reaction (CH3)2NNH2* → CH3N(CH2)NH2* + H* on Ru(0001) precovered with 1.3 DMPD per nm², 1.59 nm² cell, dmpd: 2,4-dimethylpentadienyl by rev-vdW-DF2 (remark: this method missed its lab check on clean surfaces' barriers; the clean surface's cell may differ in width) => ETS(covered) − ETS(clean), both relative to the gas phase 0.38 eV